DFT results

inward diffusion of N at the stepped Ru(10-15) surface (1.0 N atoms/nm², from its most stable site on the surface to that up to 2.15 Å deep) was studied in RPBE + harmonic transition-state theory on rescaled rev-vdW-DF2 geometries and vibrations (remark: the same calculation in rev-vdW-DF2 missed its lab check), where its log₁₀(k/s⁻¹) at 200 °C equals -5.1, its log₁₀(k/s⁻¹) at 300 °C equals -2.0 and its log₁₀(k/s⁻¹) at 400 °C equals 0.3. subsurface H migration toward the (100) surface of Mo (outward hop (≤2.15 Å deep → surface) of the weakest-bound H from a 15.1 nm⁻² layer (12 per cell), most stable site to most stable site, other adatoms kept on the surface, no tunneling correction) was studied in r²SCAN+rVV10 + harmonic transition-state theory on rescaled rev-vdW-DF2 geometries and vibrations (remark: not checked against measurements), where its log₁₀(k/s⁻¹) at 200 °C equals 11.5, its log₁₀(k/s⁻¹) at 300 °C equals 11.8 and its log₁₀(k/s⁻¹) at 400 °C equals 12.1.